Calculations on ordered Sc0.25Al0.25Ga0.5N in Pm, no. 6 with PET-OMat-S+D3(BJ) (machine-learned potential) (remark: without LO-TO splitting) yield a highest phonon wavenumber at q = 0 (without LO–TO splitting) of 697 cm-1.